Calculated properties

Task: estimate the r2SCAN+SOC result for V2Sn (I4/mmm) (at 9 GPa).
Answer: volume 14.9 Å³/atom